According to r2SCAN, Co$_2$IrMoO$_8$ (C2/m) has a magnetic moment of 0.17 μ_B/atom.
At the r2SCAN level, CoRhNi$_{10}$ (I4/mmm) (shear strain of +1.5% between the [001] and [110] directions) shows a magnetic moment of 0.87 μ_B/atom.